Calculated properties

PBEsol predicts that NaLi5Br2I4 (space group Cmmm) has an E_f of -1.5 eV/atom.

PBEsol predicts that SrGa3Al (space group I4mm) has an E_f of -0.4 eV/atom.